Simulation summary

With r2SCAN, we obtain for the 14 O atoms (those within 4 Å of the defect) at an O vacancy holding one H (charge -1; as H on metal; the missing O was bonded to 1 Ga and 3 Zn; nearest metals Zn at 1.3 Å, Ga at 1.7 Å, Zn at 2.0 Å, Zn at 2.1 Å and Zn at 3.2 Å) in Ga-Zn-O in the amorphous phase (Ga:Zn at. ratio 1:2) (remark: not checked against measurements; a learned potential made the glass; it may ionize in a larger cell; metals trap two of the electrons, and in HSE06 such forms are almost never as stable as charge +1; without the cell's charged background, about 0.2 eV higher per unit of positive charge) a mean initial-state chemical shift in O 1s binding energy with respect to the same sites in the defect-free host of -0.12 eV.